Q: What does r2SCAN give for Cu diffusion along the Σ11 (113)[1-10] symmetric tilt grain boundary in fcc Ir (remark: this method missed its lab check)?
A: The energy of the substitutional Cu above the most stable state of Cu there is 0.00 eV and the energy of the pair of substitutional Cu and a vacancy on Ir sites above the most stable state of Cu there is 1.41 eV.